## AuCuSnBi [P3m1, #156]
PW91 results
DOS within ~0.2 eV of EF: 0.450 states/eV per atom
avg. Fermi velocity vF: 7.960 10⁵ m/s

## Pb2GeSi [C2/m, #12], with the lattice vectors of Sn2GeSi
DFT-PBE results
DOS within ~0.2 eV of EF: 0.235 states/eV per atom

## TaNbCN [P3m1], at 7.5 GPa
WC results
DOS within ~0.2 eV of EF: 0.384 states/eV per atom
avg. Fermi velocity vF: 4.724 10⁵ m/s

## LiCdPtSn [F-43m, #216]
DFT-PBEsol results
DOS within ~0.2 eV of EF: 0.256 states/eV per atom
avg. Fermi velocity vF: 10.11 10⁵ m/s
Voigt–Reuss–Hill shear modulus: 30.15 GPa
Young's modulus E in the Hill approximation: 82.20 GPa
stiffness matrix element C11: 115.2 GPa
stiffness matrix element C12: 92.39 GPa

## CSi5 [I-4m2, #119], under +2.25% shear between [100] and [001]
DFT-PBEsol results
DOS within ~0.2 eV of EF: 0.067 states/eV per atom
strain energy: 2.213 meV/atom
shear stress component: 1.932 GPa

## NbNCl [Pmn21, #31]
rev-vdW-DF2 results
DOS within ~0.2 eV of EF: 0.408 states/eV per atom

## FeCoPdNi [Pmmm]
WC results
DOS within ~0.2 eV of EF: 0.697 states/eV per atom
spin polarisation near the Fermi level: -59.03 %
maximum spin magnetic moment on a single atom: 2.862 Bohr magnetons

## Ga2TeS [P4/mmm, #123]
PW91 results
DOS within ~0.2 eV of EF: 0.320 states/eV per atom
avg. Fermi velocity vF: 9.329 10⁵ m/s